Simulation summary

Formula	Space group	Functional	Result
ordered W₀.₅Mo₀.₅Ge₂	P4/mmm	r2SCAN	ρλ figure of merit along the worst transport axis 52.1 ×10⁻¹⁶ Ω m²
TiCr5	Cmmm	r2SCAN	ρλ figure of merit along the worst transport axis 30.3 ×10⁻¹⁶ Ω m²; charge-current spin polarization Pj -23 %
Ca3Ag3SiP2	P-62m	r2SCAN	ρλ figure of merit along the worst transport axis 52.5 ×10⁻¹⁶ Ω m²
Mn₂CoSn	Imm2	r2SCAN	ρλ figure of merit along the worst transport axis 55.7 ×10⁻¹⁶ Ω m²
Ca₂RhZn₃	P6₃/mmc	r2SCAN	ρλ figure of merit along the worst transport axis 16.7 ×10⁻¹⁶ Ω m²
Ti₂NbSnN	Cmcm	r2SCAN	ρλ figure of merit along the worst transport axis 20.6 ×10⁻¹⁶ Ω m²
ordered Hf₀.₅Ti₁.₅N	C2/m	r2SCAN	ρλ figure of merit along the worst transport axis 35.1 ×10⁻¹⁶ Ω m²
RuRh₂Zn	P4/mmm	r2SCAN	ρλ figure of merit along the worst transport axis 12.9 ×10⁻¹⁶ Ω m²
Sr₂Rh₃Ge₂	Pmma	r2SCAN	ρλ figure of merit along the worst transport axis 31.0 ×10⁻¹⁶ Ω m²
Sc₅Si₂Bi	I4/mcm	r2SCAN	ρλ figure of merit along the worst transport axis 34.8 ×10⁻¹⁶ Ω m²; charge-current spin polarization Pj 16 %
W₃Rh₂Ir₃	Immm	r2SCAN	ρλ figure of merit along the worst transport axis 18.5 ×10⁻¹⁶ Ω m²
SrAg₂Sn₂	C2/m	r2SCAN	ρλ figure of merit along the worst transport axis 19.2 ×10⁻¹⁶ Ω m²
YPtAu₂	I4/mmm	r2SCAN	ρλ figure of merit along the worst transport axis 15.4 ×10⁻¹⁶ Ω m²
Ce₃Cu₄Ge₄	Immm	r2SCAN	ρλ figure of merit along the worst transport axis 58.0 ×10⁻¹⁶ Ω m²
NdRh3B2	P6/mmm	r2SCAN	ρλ figure of merit along the worst transport axis 24.1 ×10⁻¹⁶ Ω m²
CuAu₄Ge	C2/m	r2SCAN	ρλ figure of merit along the worst transport axis 23.3 ×10⁻¹⁶ Ω m²
Y₂S	P4/nmm	r2SCAN+rVV10	ρλ figure of merit along the worst transport axis 191 ×10⁻¹⁶ Ω m²
ScZr3C2	P-3m1	r2SCAN	ρλ figure of merit along the worst transport axis 27.2 ×10⁻¹⁶ Ω m²
ordered PtGe₀.₅Si₀.₅	Pmc2₁	r2SCAN	ρλ figure of merit along the worst transport axis 23.5 ×10⁻¹⁶ Ω m²
Zr₃Ni₄Al₂	C2/m	r2SCAN	ρλ figure of merit along the worst transport axis 23.1 ×10⁻¹⁶ Ω m²
PtTe₂I	C2/m	r2SCAN+rVV10	ρλ figure of merit along the worst transport axis 22.1 ×10⁻¹⁶ Ω m²
Zr₂Nb₄In₃C₃	C2/c	r2SCAN	ρλ figure of merit along the worst transport axis 48.5 ×10⁻¹⁶ Ω m²
WRh2Zn	P4/mmm	r2SCAN	ρλ figure of merit along the worst transport axis 9.55 ×10⁻¹⁶ Ω m²
ScTiCu4Zn2	P4/mmm	r2SCAN	ρλ figure of merit along the worst transport axis 13.8 ×10⁻¹⁶ Ω m²